First-principles data

formula	space group	theory	result
ZrAl3-type Pd3In	-	r²SCAN	σ_abs/V for a small spherical nanoparticle in water at λ = 400–700 nm 18 μm²/μm³; σ_abs/V for a small spherical nanoparticle in water at λ = 700–1350 nm 3.2 μm²/μm³
MnPt9Ge2	P4/mmm	r²SCAN	Fermi-level DOS projected onto Mn 3d orbitals (per eV per Mn atom) 0.089; Fermi-level DOS projected onto Pt 5d orbitals (per eV per Pt atom) 0.71; Fermi-level DOS projected onto Ge 4s orbitals (per eV per Ge atom) 0.017; Fermi-level DOS projected onto Ge 4p orbitals (per eV per Ge atom) 0.048
MgZr2Ir5B2	#127	r²SCAN	real relative permittivity (n² − k²) at 633 nm 13; optical dielectric constant (imaginary part, 633 nm) 25
ordered ZnTe0.5S0.5	#115	r²SCAN	shear elastic modulus 29.2 GPa; Young's modulus E 75.5 GPa; ν 0.29; density ρ 5.06 g/cm³; inverse volume compressibility 61.1 GPa; universal anisotropic index 0.69
LiAg2PSe4	I-4	r²SCAN	⟨q_Bader⟩(Li) 0.88 e; ⟨q_Bader⟩(Ag) 0.35 e; ⟨q_Bader⟩(P) 0.56 e; ⟨q_Bader⟩(Se) -0.54 e
AgICl5	#2	r2SCAN+rVV10	atomic volume 30 Å^3/atom
Ta5NbRh2	P-4m2	r²SCAN	spectral reflectance R(λ) at 450 nm 69 %; spectral reflectance R(λ) at 550 nm 64 %; spectral reflectance R(λ) at 633 nm 65 %; spectral reflectance R(λ) at 650 nm 65 %
CaHg3	P63/mmc	r²SCAN	shear elastic modulus 9.3 GPa; Young's modulus E 26.0 GPa; ν 0.40; density ρ 10.9 g/cm³; inverse volume compressibility 43.7 GPa; universal anisotropic index 2.0
BaSrGe	P4/nmm	r²SCAN	incompressibility 26 GPa
BiFe2I8	#8	r2SCAN+U+rVV10	first-neighbor distance r(Fe–I) 2.51 Å; first-neighbor distance r(Bi–I) 3.00 Å
RbPuBr3	#62	r2SCAN+U	magnetic polarization J 0.40 T
La2Co3CuGe4	#115	r²SCAN	incompressibility 104 GPa